Computed values

| formula | case | method | remark | Bader charge of the attacked La [e] | Bader charge of the leaving O [e] | Bader charge of the molecule's attacking H [e] | Bader charge of the transferred H [e] |
|---|---|---|---|---|---|---|---|
| vitreous La2Si2O7 | reaction La-O + H2 → La-H + H-O of one molecule with one La-O bond, one typical bond of length 2.64 Å, attacked La linked to 8 O, leaving O linked to 1 Si and 3 La making 94°, 98° and 113° with the bond, molecule in place, unreacted | r²SCAN+rVV10 | a learned potential made the glass | 2.21 | -1.55 | 0.07 | -0.09 |